the aqueous cleavage of the Ge-Ge bond of GeH2(GeH3)-GeH3 (a cluster model of germanium) by F⁻ (6 further explicit waters, etchant at 1 mol/L, direct path with no adduct) was studied in r2SCAN-D4/SMD//B3LYP-D4 (remark: this method missed its lab check; no saddle was found, so a constrained structure stands in for it; in ωB97M-V/SMD it lies below a neighboring minimum, so is no barrier from that side), where its Gibbs energy at 25 °C of transition state 1 (Ge–F formation with Ge–Ge scission) with respect to the infinitely separated reactants equals 134.7 kJ/mol. the aqueous cleavage of the B-N bond of B(NH<sub>2</sub>)(OH)-NHB(NH<sub>2</sub>)<sub>2</sub> (a cluster model of boron nitride) by water, assisted by H<sub>3</sub>PO<sub>4</sub> (3 added explicit waters, c(etchant) = 1 mol/L, along the associative path) was studied in ωB97M-V/SMD//B3LYP-D4 (remark: this method missed its lab check; no saddle was found, so a constrained structure stands in for it), where its first transition-state free energy referenced to the reactants at infinite separation (boron–oxygen bond formation, 25 °C) equals 32.1 kJ/mol. Within LC-ωPBE-D3(BJ)/SMD//B3LYP-D4, the aqueous cleavage of the Si-Si bond of SiHF2-SiH3 (a cluster model of silicon) by NH2O⁻ (3 further explicit waters, etchant at 1 mol/L, associative path) (remark: this method missed its lab check; no saddle was found, so a constrained structure stands in for it) is found to have a first transition-state free energy referenced to the reactants at infinite separation (silicon–oxygen bond formation, 25 °C) of 25.3 kJ/mol. the aqueous oxidation of the Si-H bond of Si(SiH3)F2-H (a cluster model of silicon) by H2SO5 (3 further explicit waters, etchant at 1 mol/L, its parts already together, multistep oxidation) was studied in PBE0-D3(BJ)/SMD//B3LYP-D4 (remark: this method missed its lab check; in ωB97M-V/SMD it lies below a neighboring minimum, so is no barrier from that side), where its Gibbs free energy of the first transition state (Si-O bond formation and H transfer) relative to the separated reactants at 25 °C equals 51.8 kJ/mol. Within ωB97M-V/SMD//B3LYP-D4, wet OH⁻ etch of the Si-O bond of SiF<sub>3</sub>-OAl(OH)<sub>3</sub>⁻ (Al-silicate cluster) (3 added explicit waters, c(etchant) = 1 mol/L, along the associative path) (remark: this method missed its lab check; in ωB97M-V/SMD it lies below a neighboring minimum, so is no barrier from that side; continuum solvation is poor at so high a charge; includes the metal's uptake of water; the metal may hold too few waters; forms with a further bridge, which can be much lower, were left out) is found to have a first transition-state free energy referenced to the reactants at infinite separation (silicon–oxygen bond formation, 25 °C) of 34.9 kJ/mol, a free energy of the second transition state (2 hydrogen transfers) with respect to the isolated reactants at 25 °C of 36.1 kJ/mol and a Gibbs energy of the hydrogen-transfer transition state TS5 referenced to infinitely separated reactants at 25 °C of 4.8 kJ/mol. Within r2SCAN-D4/SMD//B3LYP-D4, Si–O bond cleavage in SiF<sub>3</sub>-OSiH<sub>3</sub> (a cluster model of SiO<sub>2</sub>) by H<sub>2</sub>SO<sub>4</sub> in aqueous solution (reactants plus 3 explicit H2O, preformed etchant complex conc. 1 M, associative mechanism) (remark: this method missed its lab check) is found to have a first transition-state free energy referenced to the reactants at infinite separation (silicon–oxygen bond formation, 25 °C) of 40.7 kJ/mol and a relative free energy ΔG of the adduct IM1 at 25 °C (separated reactants taken as zero) of 33.5 kJ/mol. the NH<sub>3</sub>-promoted aqueous-phase hydrolysis of the Si-N linkage in the Si(CH<sub>3</sub>)(NH<sub>2</sub>)<sub>2</sub>-NHSiH<sub>3</sub> cluster representing SiCN (3 added explicit waters, c(etchant) = 1 mol/L, along the associative path) was studied in ωB97M-V/C-PCM//B3LYP-D4 (remark: this method missed its lab check; in ωB97M-V/SMD it lies below a neighboring minimum, so is no barrier from that side), where its Gibbs free energy of the first transition state (Si-O bond formation and H transfer) relative to the separated reactants at 25 °C equals 81.8 kJ/mol, its ΔG of TS2 vs. separated reactants (H transfer, 25 °C) equals 86.0 kJ/mol, its Gibbs free energy of TS3 (H transfer) relative to the separated reactants at 25 °C equals 57.8 kJ/mol, its Gibbs free energy change at 25 °C from the separated reactants to transition state 4 (H-transfer step) equals 55.3 kJ/mol and its ΔG of TS5 (Si–N cleavage) vs. separated reactants at 25 °C equals 43.4 kJ/mol. aqueous Ge-Si scission with HF<sub>2</sub>⁻ as the etching species (Ge(SiH<sub>3</sub>)(OH)F-SiH<sub>3</sub> cluster for SiGe) (3 added explicit waters, c(etchant) = 1 mol/L, along the associative path) was studied in PBE0-D3(BJ)/SMD//B3LYP-D4 (remark: this method missed its lab check; no saddle was found, so a constrained structure stands in for it), where its ΔG<sub>TS1</sub> vs. isolated reactants (Ge–F bond making plus 2 H transfers, T = 25 °C) equals 35.7 kJ/mol. the breaking of the silicon-silicon bond in SiF<sub>3</sub>-SiH<sub>2</sub>SiH<sub>3</sub> (a molecular model of silicon) by the F⁻ ion in water (3 added explicit waters, c(etchant) = 1 mol/L, along the associative path) was studied in DLPNO-CCSD(T)/CBS//B3LYP-D4 plus ωB97M-V/SMD solvation (remark: this method missed its lab check; no saddle was found, so a constrained structure stands in for it), where its first transition-state free energy referenced to the reactants at infinite separation (silicon–fluorine bond formation, 25 °C) equals 27.8 kJ/mol. the aqueous oxidation of the Si-H bond of SiH2(OH)-H by H2O2 (3 further explicit waters, etchant at 1 mol/L, multistep oxidation) was studied in r2SCAN-D4/SMD//B3LYP-D4 (remark: this method missed its lab check; in ωB97M-V/SMD it lies below a neighboring minimum, so is no barrier from that side), where its ΔG<sub>TS1</sub> vs. isolated reactants (Si–O bond making plus 2 H transfers, T = 25 °C) equals 57.4 kJ/mol. the breaking of the silicon-silicon bond in SiF<sub>3</sub>-SiH<sub>2</sub>F (a molecular model of silicon) by the OH⁻ ion in water (3 added explicit waters, c(etchant) = 1 mol/L, along the associative path) was studied in r2SCAN-D4/SMD//B3LYP-D4 (remark: this method missed its lab check; no saddle was found, so a constrained structure stands in for it), where its first transition-state free energy referenced to the reactants at infinite separation (silicon–oxygen bond formation, 25 °C) equals 28.0 kJ/mol. the aqueous cleavage of the Hf-O bond of HfF3-OSi(OH)3 (a cluster model of a silicate of Hf) by HF (3 further explicit waters, etchant at 1 mol/L, a path on which the metal first binds the new group) was studied in ωB97M-V/C-PCM//B3LYP-D4 (remark: this method missed its lab check; includes the metal's uptake of water; the metal may hold too few waters; forms with a further bridge, which can be much lower, were left out), where its Gibbs free energy of the first transition state (Hf-F bond formation and H transfer) relative to the separated reactants at 25 °C equals -87.2 kJ/mol, its free energy of intermediate 1 (bond not yet cleaved, new ligand other than water bound to the metal) at 25 °C with respect to the separated reactants equals -115.5 kJ/mol, its ΔG of the second intermediate vs. separated reactants (bond intact, new ligand other than H2O on the metal, 25 °C) equals -123.8 kJ/mol and its ΔG(TS3, Hf–O cleavage) vs. separated reactants at 25 °C equals -108.6 kJ/mol. Si–N bond cleavage in the silicon nitride cluster model Si(NH<sub>2</sub>)F<sub>2</sub>-NHSiH<sub>3</sub> by HF with H<sub>3</sub>PO<sub>4</sub> in aqueous solution (reactants plus 3 explicit H2O, preformed etchant complex conc. 1 M, associative mechanism) was studied in ωB97M-V/C-PCM//B3LYP-D4 (remark: this method missed its lab check; no saddle was found, so a constrained structure stands in for it), where its Gibbs free energy of the first transition state (Si-O bond formation and H transfer) relative to the separated reactants at 25 °C equals 52.2 kJ/mol. the oxidation of Si(SiH<sub>3</sub>)<sub>3</sub>-SiH<sub>3</sub> (a cluster analogue of silicon) at its Si-Si linkage by H<sub>2</sub>O<sub>2</sub> plus NH<sub>3</sub> in aqueous media (extra explicit H2O: 3, etchant: 1 M and preassociated, oxidation: multistep) was studied in ωB97M-V/SMD//B3LYP-D4 (remark: this method missed its lab check; the vibrations don't confirm a saddle), where its first transition-state free energy referenced to the reactants at infinite separation (silicon–oxygen bond formation, 25 °C) equals 61.2 kJ/mol. Within PBE0-D3(BJ)/SMD//B3LYP-D4, neutral Ge–Si bond hydrolysis in Ge(SiH<sub>3</sub>)(OH)<sub>2</sub>–SiH<sub>3</sub> (SiGe cluster model) in water (associative mechanism, in pure water, 4 extra water molecules treated explicitly) (remark: this method missed its lab check; in ωB97M-V/SMD it lies below a neighboring minimum, so is no barrier from that side) is found to have a ΔG<sub>TS1</sub> vs. isolated reactants (Ge–O bond making plus 2 H transfers, T = 25 °C) of 79.4 kJ/mol. the aqueous cleavage of the Si-Ge bond of SiF3-Ge(GeH3)3 (a cluster model of SiGe) by HF2⁻ (3 further explicit waters, etchant at 1 mol/L, associative path) was studied in ωB97M-V/SMD//B3LYP-D4 (remark: this method missed its lab check; no saddle was found, so a constrained structure stands in for it), where its first transition-state free energy referenced to the reactants at infinite separation (silicon–fluorine bond formation, 25 °C) equals 31.1 kJ/mol. Within ωB97M-V/SMD//B3LYP-D4, the aqueous oxidation of the Si-Ge bond of Si(GeH3)(OH)F-GeH3 (a cluster model of SiGe) by H2O2 (3 further explicit waters, etchant at 1 mol/L, multistep oxidation) (remark: this method missed its lab check; in ωB97M-V/SMD it lies below a neighboring minimum, so is no barrier from that side) is found to have a Gibbs free energy of the first transition state (Si-O bond formation and H transfer) relative to the separated reactants at 25 °C of 43.2 kJ/mol. Within DLPNO-CCSD(T)/CBS//B3LYP-D4 plus ωB97M-V/SMD solvation, aqueous In-P scission with OH⁻ as the etching species (In(OH)<sub>2</sub>(H<sub>2</sub>O)-PH<sub>2</sub> cluster for InP) (3 extra explicit H2O, [etchant] = 1 M, hydrolysis pathway) (remark: this method missed its lab check; includes the metal's uptake of water; the metal may hold too few waters) is found to have a G<sub>rel</sub>(TS1), separated-reactant reference, In–P cleavage, 25 °C of 70.1 kJ/mol and a ΔG<sub>INT</sub> relative to infinitely separated reactants (bond cleaved, no new group besides water bound to the metal), 25 °C of 55.2 kJ/mol. Within DLPNO-CCSD(T)/CBS//B3LYP-D4 plus ωB97M-V/SMD solvation, the aqueous cleavage of the Si-Si bond of SiF3-SiH3 (a cluster model of silicon) by NH2O⁻ (3 further explicit waters, etchant at 1 mol/L, associative path) (remark: this method missed its lab check; no saddle was found, so a constrained structure stands in for it) is found to have a first transition-state free energy referenced to the reactants at infinite separation (silicon–nitrogen bond formation, 25 °C) of 42.3 kJ/mol. Within ωB97M-V/C-PCM//B3LYP-D4, the aqueous cleavage of the Ge-O bond of Ge(OH)-OGeOH (a cluster model of GeO) by HF2⁻ (3 further explicit waters, etchant at 1 mol/L, associative path) (remark: this method missed its lab check; no saddle was found, so a constrained structure stands in for it; in ωB97M-V/SMD it lies below a neighboring minimum, so is no barrier from that side) is found to have a Gibbs free energy of the first transition state (Ge-F bond formation and H transfer) relative to the separated reactants at 25 °C of 25.1 kJ/mol. Within ωB97M-V/SMD//B3LYP-D4, the aqueous cleavage of the Ti-N bond of Ti(OH)3-NH2 (a cluster model of the oxidised surface of a nitride of Ti) by HCl (3 further explicit waters, etchant at 1 mol/L, its parts already together, a path on which the metal first binds the new group) (remark: this method missed its lab check; includes the metal's uptake of water; the metal may hold too few waters) is found to have a first transition-state free energy referenced to the reactants at infinite separation (titanium–chlorine bond formation, 25 °C) of -36.1 kJ/mol, a free energy at 25 °C of the intermediate with the bond unbroken and a new non-aqua ligand on the metal centre, relative to the isolated reactants of -49.7 kJ/mol and a ΔG<sub>TS2</sub> relative to the free reactants (Ti-N breaking, T = 25 °C) of -13.4 kJ/mol. the oxidation by aqueous H<sub>2</sub>O<sub>2</sub> of the Si–Si bond in silicon modeled as a Si(SiH<sub>3</sub>)(OH)<sub>2</sub>–SiH<sub>3</sub> cluster (6 extra explicit H2O, [etchant] = 1 M, multistep oxidation pathway) was studied in ωB97M-V/SMD//B3LYP-D4 (remark: this method missed its lab check; in ωB97M-V/SMD it lies below a neighboring minimum, so is no barrier from that side), where its Gibbs free energy of the first transition state (Si-O bond formation and H transfer) relative to the separated reactants at 25 °C equals 65.0 kJ/mol. Within DLPNO-CCSD(T)/CBS//B3LYP-D4 plus ωB97M-V/SMD solvation, Zr-N cleavage by F⁻(aq) in Zr(OH)<sub>3</sub>-NH<sub>2</sub> (oxidized Zr nitride surface, cluster model) (3 additional explicit water molecules, 1 M etchant, pathway in which the metal first binds the incoming group) (remark: this method missed its lab check; includes the metal's uptake of water; the metal may hold too few waters) is found to have a first transition-state free energy referenced to the reactants at infinite separation (zirconium–fluorine bond formation, 25 °C) of -32.9 kJ/mol. the aqueous cleavage of the Ge-O bond of Ge(GeH3)3-OGeH3 (a cluster model of germanium's native oxide) by acid hydrolysis with H3O⁺ (3 added explicit waters, c(etchant) = 1 mol/L, along the associative path) was studied in ωB97M-V/SMD//B3LYP-D4 (remark: this method missed its lab check; no saddle was found, so a constrained structure stands in for it), where its first transition-state free energy referenced to the reactants at infinite separation (germanium–oxygen bond formation, 25 °C) equals 29.4 kJ/mol. the hydrolysis of the Si–F bond of Si(OH)<sub>3</sub>-F in water (associative path, 1 extra explicit water, pure water) was studied in LC-ωPBE-D3(BJ)/SMD//B3LYP-D4 (remark: this method missed its lab check; in ωB97M-V/SMD it lies below a neighboring minimum, so is no barrier from that side), where its first transition-state free energy referenced to the reactants at infinite separation (silicon–oxygen bond formation, 25 °C) equals 37.8 kJ/mol. the reaction of F⁻ with SiF<sub>3</sub>-CH<sub>2</sub>OH in water that breaks the Si-C bond (cluster model of an as-made or post-plasma low-k film) (3 added explicit waters, c(etchant) = 1 mol/L, along the associative path) was studied in LC-ωPBE-D3(BJ)/SMD//B3LYP-D4 (remark: this method missed its lab check; no saddle was found, so a constrained structure stands in for it), where its first transition-state free energy referenced to the reactants at infinite separation (silicon–fluorine bond formation, 25 °C) equals 32.4 kJ/mol. cleavage of Si-O in Si(CH<sub>2</sub>OH)(OH)<sub>2</sub>-OSiH<sub>3</sub> by H<sub>3</sub>PO<sub>4</sub> in water, Si(CH<sub>2</sub>OH)(OH)<sub>2</sub>-OSiH<sub>3</sub> being a cluster model of either a low-k film or a silane monolayer (3 added explicit waters, c(etchant) = 1 mol/L, along the associative path) was studied in ωB97M-V/SMD//B3LYP-D4 (remark: this method missed its lab check; in ωB97M-V/SMD it lies below a neighboring minimum, so is no barrier from that side), where its first transition-state free energy referenced to the reactants at infinite separation (silicon–oxygen bond formation, 25 °C) equals 50.9 kJ/mol. H<sub>2</sub>SO<sub>5</sub>(aq) oxidation of the Si–C bond of the SiC or SiCO cluster model Si(OH)F<sub>2</sub>–CH<sub>2</sub>SiH<sub>3</sub> (extra explicit H2O: 3, etchant: 1 M and preassociated, oxidation: multistep) was studied in LC-ωPBE-D3(BJ)/SMD//B3LYP-D4 (remark: this method missed its lab check; in ωB97M-V/SMD it lies below a neighboring minimum, so is no barrier from that side), where its Gibbs free energy of the first transition state (Si-O bond formation and H transfer) relative to the separated reactants at 25 °C equals 63.7 kJ/mol. Within ωB97M-V/SMD//B3LYP-D4, aqueous H<sub>2</sub>O<sub>2</sub> oxidation, with HCl participating, of the Ge–Si bond in a cluster mimicking SiGe (GeH(OH)<sub>2</sub>-SiH<sub>3</sub>) (extra explicit H2O: 3, etchant: 1 M and preassociated, oxidation: multistep) (remark: this method missed its lab check; in ωB97M-V/SMD it lies below a neighboring minimum, so is no barrier from that side) is found to have a ΔG<sub>TS1</sub> vs. isolated reactants (Si–O bond making plus 2 H transfers, T = 25 °C) of 45.9 kJ/mol. Within r2SCAN-D4/SMD//B3LYP-D4, the aqueous cleavage of the Ge-Si bond of GeH2(SiH3)-SiH3 (a cluster model of SiGe) by OH⁻ (6 further explicit waters, etchant at 1 mol/L, direct path with no adduct) (remark: this method missed its lab check; no saddle was found, so a constrained structure stands in for it) is found to have a free energy ΔG at 25 °C of the first activated complex, in which Ge-O forms as Ge-Si breaks, taking the separated reactants as zero of 127.7 kJ/mol. Ga–N bond cleavage in Ga(OH)<sub>2</sub>(H<sub>2</sub>O)-NHGa(OH)<sub>2</sub>(H<sub>2</sub>O) (a cluster model of GaN) by HBr in aqueous solution (microsolvated by 3 additional H2O, c(preassociated etchant) = 1 mol/L, entering ligand first adds to the metal center) was studied in PBE0-D3(BJ)/SMD//B3LYP-D4 (remark: this method missed its lab check; includes the metal's uptake of water; the metal may hold too few waters; forms with a further bridge, which can be much lower, were left out), where its first transition-state free energy referenced to the reactants at infinite separation (gallium–bromine bond formation, 25 °C) equals -25.4 kJ/mol. the aqueous cleavage of the Si-O bond of Si(OH)3-OAs(OH)2 (a cluster model of arsenic-doped oxide) by H3PO4 with H3O⁺ (reactants plus 3 explicit H2O, preformed etchant complex conc. 1 M, associative mechanism) was studied in r2SCAN-D4/SMD//B3LYP-D4 (remark: this method missed its lab check), where its Gibbs free energy of the first transition state (Si-O bond formation and H transfer) relative to the separated reactants at 25 °C equals 40.1 kJ/mol, its Gibbs free energy of the intermediate (adduct) relative to the separated reactants at 25 °C equals 30.0 kJ/mol, its free energy of the second transition state (Si–O bond breaking and 2 hydrogen transfers) with respect to the isolated reactants at 25 °C equals 49.4 kJ/mol and its Gibbs free energy of the product complex relative to the separated reactants at 25 °C equals 4.8 kJ/mol.